## zinc blende SiGe(110) surface (space group F4̄3m, cubic), 9.8 Å film, hydrogen-capped
revTPSS results
remark: doubtful: it includes the strain energy of another functional's geometry
surface energy γ relative to the bulk crystal and gas-phase H₂: 0.217 J/m^2

## lonsdaleite germanium(112̄0) surface, 8.0 Å film, hydrogen-capped
PET-OMAD-S (machine-learned potential) results
surface energy γ relative to the bulk crystal and gas-phase H₂: 0.327 J/m^2

## c-elemental silicon(111) surface, 9.4 Å film, hydrogen-capped
PBEsol results
surface energy γ relative to the bulk crystal and gas-phase H₂: 0.134 J/m^2

## 2H-carborundum(101̄0) surface, 10.7 Å film, hydrogen-capped
PBEsol+D3(BJ) results
remark: doubtful: it includes the strain energy of another functional's geometry
surface energy γ relative to the bulk crystal and gas-phase H₂: 0.333 J/m^2

## SnGe(001) surface (space group Pmma, orthorhombic), 18.5 Å film, hydrogen-capped
PET-OMat-S (machine-learned potential) results
surface energy γ relative to the bulk crystal and gas-phase H₂: 0.682 J/m^2